First-principles data

HfNbC2 in P4/mmm
functional: DFT (r2SCAN)
bulk modulus B: 279 GPa

TiWB2 in Amm2
functional: DFT (r2SCAN)
bulk modulus B: 294 GPa

Pt3Ga in P4/mbm
functional: DFT (r2SCAN)
bulk modulus B: 235 GPa

C4H10ONBr in P21/c
functional: r2SCAN+rVV10
bulk modulus B: 16 GPa

Mn3Ga in I4/mmm
functional: DFT (r2SCAN)
bulk modulus B: 76 GPa

Mo15Se19 in R-3c
functional: DFT (r2SCAN)
bulk modulus B: 35 GPa

Ca3Pt2Al3 in Cmcm
functional: DFT (r2SCAN)
bulk modulus B: 61 GPa

La2Ir3Al in R-3m
functional: DFT (r2SCAN)
bulk modulus B: 148 GPa

SrAu2F8 in I422
functional: DFT (r2SCAN)
bulk modulus B: 32 GPa

Cr3Si4 in I4/mmm
functional: DFT (PBEsol)
bulk modulus B: 197 GPa

NaReO4 in I41/a
functional: DFT (r2SCAN)
bulk modulus B: 32 GPa

Sr3Cd4Sn4 in Immm
functional: DFT (r2SCAN)
bulk modulus B: 45 GPa